Calculated properties

4H-SiC (P63mc), Sn on C's site, 4H polytype, hexagonal (h) C site, neutral, 1e20 defects/cm³; r2SCAN + T-matrix and Boltzmann transport (remark: this method missed its lab check); average phonon-defect scattering rate at 2 THz 2.0 ns⁻¹; average phonon-defect scattering rate at 3 THz 28 ns⁻¹; average phonon-defect scattering rate at 4 THz 730 ns⁻¹; average phonon-defect scattering rate at 6 THz 70 ns⁻¹; average phonon-defect scattering rate at 8 THz 120 ns⁻¹; average phonon-defect scattering rate at 12 THz 120 ns⁻¹
wurtzite ZnO (P63mc), P on O's site, charge -1, no free-carrier scattering, 1e20 defects/cm³; HSE06 (partly with r2SCAN force constants) + T-matrix and Boltzmann transport (remark: the same calculation in r2SCAN missed its lab check on dopants that give free carriers; the defect's scattering is probably a little low; the change in the bonds probably reaches beyond the atoms calculated; the longest shear waves are probably too slow); average phonon-defect scattering rate at 0.5 THz 0.034 ns⁻¹; average phonon-defect scattering rate at 1 THz 0.56 ns⁻¹
β-Ga2O3 (C2/m), Mg_{Ga} center, Ga_oct site, charge state -1, n_def = 1 × 10²⁰ cm⁻³, scattering by free carriers not included; HSE06 (partly with r2SCAN force constants) + T-matrix and Boltzmann transport (remark: the same calculation in r2SCAN missed its lab check on dopants that give free carriers; the defect's scattering is probably a little low; the longest shear waves are probably too slow); average phonon-defect scattering rate at 1 THz 0.055 ns⁻¹
AlN, Li_{i} center, q = +1, defect density 1×10²⁰ cm⁻³, without phonon-carrier scattering; HSE06 (partly with r2SCAN force constants) + T-matrix and Boltzmann transport (remark: the same calculation in r2SCAN missed its lab check on dopants that give free carriers; the defect's scattering is probably a little low); average phonon-defect scattering rate at 2 THz 0.10 ns⁻¹; average phonon-defect scattering rate at 3 THz 0.55 ns⁻¹; average phonon-defect scattering rate at 4 THz 1.8 ns⁻¹; average phonon-defect scattering rate at 6 THz 13 ns⁻¹; average phonon-defect scattering rate at 8 THz 75 ns⁻¹; average phonon-defect scattering rate at 12 THz 87 ns⁻¹